According to DD-r²SCAN, the V_In–V_O complex in monoclinic ZnGaInO4 (space group No. 10) (cation-ordered, In site with 6 O neighbours (mean 2.19 Å) and O site with 3 In + 1 Zn neighbours (mean 2.12 Å), moment 2 μB in charge state +1 and 1 μB in charge state 0) (remark: one charge is never the lowest (negative U); from an extrapolated curve; such barriers missed their lab check, and real ones can be far lower) has a classical activation energy for electron capture at charge +1, from the CC diagram of 0.44 eV, a Marcus-theory energy barrier to electron capture, initial charge +1 of 0.48 eV, a classical barrier to hole trapping by the defect in charge state 0, from configuration-coordinate curves of 0.01 eV and a Marcus activation energy for hole capture by the defect in charge state 0 of 0.01 eV.

At the HSE06 level, a Fe_Si center in diamond cubic Si (space group No. 227) (M_tot = 4 μ_B at q = 0, M_tot = 5 μ_B at q = -1) (remark: the spin is unsure; the carrier changes its orbital on the way; from an extrapolated curve; such barriers missed their lab check, and real ones can be far lower) shows a classical barrier to hole trapping by the defect in charge state -1, from configuration-coordinate curves of 0.32 eV.

At the HSE06 level, a Re_Si center in beta-Si3N4 (μ_tot(q = -1) = 0 μB, μ_tot(q = -2) = 1 μB, q = -2 in a metastable atomic configuration) (remark: one charge is never the lowest (negative U); the carrier changes its orbital on the way; from an extrapolated curve; such barriers missed their lab check, and real ones can be far lower) shows a classical activation energy for electron capture at charge -1, from the CC diagram of 0.00 eV.

At the r²SCAN level, N on Ge's site in diamond-cubic Ge (space group Fd-3m) (net spin 1 μB at charge 0 and 0 μB at charge -1, in a metastable form at charge 0) (remark: such barriers missed their lab check, and real ones can be far lower) shows a classical barrier to hole trapping by the defect in charge state -1, from configuration-coordinate curves of 0.01 eV.